DFT results

At the PBE0 level, Hg4ZnS2Te3 (R3m) shows a volume of 30.1 Å³/atom. At the r2SCAN+SOC level, Mo₃HfCN₃ (P4mm, tetragonal) shows a volume of 10.6 Å³/atom.